First-principles data

| crystal | case | functional | remark | transition level above valence band of monoclinic HfO2 (+2/0) [eV] |
|---|---|---|---|---|
| V_O–NH complex near the m-HfO2(001)/a-SiO2 interface | located in the monoclinic-phase HfO2, 0.2 Å off interface #1 | TASK | one site in one model; involves a charge at which the stack's own anions bond to each other; the same calculation in HSE06 missed its lab check | 0.26 |